With DFT-r2SCAN, we obtain for the (10-10) surface plane of AlO6ScTe (space group P312, trigonal) a surface energy of 1.51 J/m².
With r²SCAN+rVV10, we obtain for the (0001) surface plane of Cl4MoNi2Se4W (space group P-6m2, hexagonal) a surface energy of 0.16 J/m².
Calculations on the (11-2) surface of V3B8 (space group C2/m) with DFT-r2SCAN yield a surface energy of 2.38 J/m².
With r²SCAN+rVV10, we obtain for the (210) surface plane of GeNbRh (space group F-43m, cubic) a surface energy of 2.69 J/m².
Calculations on the (100) surface plane of orthorhombic LuAP with DFT-r2SCAN yield a surface energy of 1.75 J/m².
With r²SCAN+rVV10, we obtain for the (310) surface of Ba4PtSb2 (space group I-42d) (remark: may be polar) a surface energy of 0.65 J/m².
Calculations on the (121) surface plane of AlS2SeY (space group Pnma, orthorhombic) with r²SCAN+rVV10 yield a surface energy of 0.69 J/m².
Calculations on the (001) surface plane of Br4SbSc4Se (space group P2/m, monoclinic) with DFT-r2SCAN yield a surface energy of 0.02 J/m².
Calculations on the (1-11) surface plane of Cl5Ga3O (space group P-1, triclinic) with r²SCAN+rVV10 yield a surface energy of 0.14 J/m².
With r²SCAN+rVV10, we obtain for the (11-26) surface of LiIn4P3TeS (space group R3m) a surface energy of 0.66 J/m².
Calculations on the (010) surface plane of Ga2Ge2Ir2RuZn (space group Pnn2, orthorhombic) with DFT-r2SCAN (remark: perhaps lowered by a distortion) yield a surface energy of 1.83 J/m².
With DFT-r2SCAN, we obtain for the (101) surface plane of H4LiY (space group I41/a, tetragonal) (remark: perhaps lowered by a distortion) a surface energy of 0.62 J/m².
With DFT-r2SCAN, we obtain for the (100) surface plane of Al4SnTe4 (space group Pa-3, cubic) a surface energy of 0.40 J/m².
Calculations on the (10-14) surface plane of rubidium lead fluoride (RbPbF3) (space group R3c, rhombohedral) with r²SCAN+rVV10 yield a surface energy of 0.26 J/m².
Calculations on the (101) surface plane of perovskite lanthanum scandate with DFT-r2SCAN yield a surface energy of 1.42 J/m².
With DFT-r2SCAN, we obtain for the (102) surface plane of MgP2Sn (space group P-4m2, tetragonal) (remark: may be polar) a surface energy of 0.81 J/m².
With r²SCAN+rVV10, we obtain for the (010) surface plane of Ba3Ir (space group Cmcm, orthorhombic) a surface energy of 0.36 J/m².
Calculations on the (213) surface plane of lithium magnesium orthosilicate (Li2MgSiO4) (space group I-4, tetragonal) with DFT-r2SCAN (remark: may be polar) yield a surface energy of 1.48 J/m².
With DFT-r2SCAN, we obtain for the (100) surface plane of Mg2O9SnTa2 (space group C2/c, monoclinic) a surface energy of 1.20 J/m².
Calculations on the (110) surface of CuHg2GaTe4 (space group Pmn21) with r²SCAN+rVV10 yield a surface energy of 0.27 J/m².
With r²SCAN+rVV10, we obtain for the (210) surface plane of BiCoTe (space group P213, cubic) (treated as non-magnetic) a surface energy of 0.88 J/m².
With r²SCAN+rVV10, we obtain for the (221) surface plane of ORa3Sn (space group Pm-3m, cubic) a surface energy of 0.64 J/m².
Calculations on the (011) surface plane of orthorhombic calcium manganite with r²SCAN+U yield a surface energy of 1.51 J/m².
Calculations on the (10-10) surface plane of AlBi2Rh3 (space group P-62m, hexagonal) with DFT-r2SCAN yield a surface energy of 0.76 J/m².
With r²SCAN+U, we obtain for the (310) surface plane of Co2NiO6Sr (space group Cmcm, orthorhombic) (treated as non-magnetic) a surface energy of 1.52 J/m².
Calculations on the (130) surface plane of Hf2MoSn3Ta6 (space group Cccm, orthorhombic) with DFT-r2SCAN yield a surface energy of 2.11 J/m².
Calculations on the (120) surface plane of Al3As3BeSe (space group Pmn21, orthorhombic) with DFT-r2SCAN yield a surface energy of 0.57 J/m².
With DFT-r2SCAN, we obtain for the (11-22) surface plane of BHf5Si3 (space group P63/mcm, hexagonal) a surface energy of 2.14 J/m².
Calculations on the (0001) surface plane of Fe3S2Sn2 (space group R-3m, rhombohedral) with DFT-r2SCAN yield a surface energy of 0.49 J/m².
With DFT-r2SCAN, we obtain for the (021) surface plane of BaHgP2Sn (space group Cc, monoclinic) (remark: may be polar) a surface energy of 0.58 J/m².
Calculations on the (12-35) surface of Na6LiSc14As7S14 (space group R-3) with r²SCAN+rVV10 yield a surface energy of 0.83 J/m².
With r²SCAN+rVV10, we obtain for the (201) surface plane of LaS3Tl3 (space group P21/m, monoclinic) a surface energy of 0.23 J/m².